Calculated properties

WC run on CsRbCaH4 in Cmcm, #63 (remark: doubtful: it includes the strain energy of another functional's geometry) finished: energy relative to the composition-weighted average of Cs2CaH4 and Rb2CaH4 in their I4/mmm forms = 2.564 meV atom⁻¹
WC run on Cs3RbCa2H8 in Amm2, #38 (remark: doubtful: it includes the strain energy of another functional's geometry) finished: energy relative to the composition-weighted average of Cs2CaH4 and Rb2CaH4 in their I4/mmm forms = 1.998 meV atom⁻¹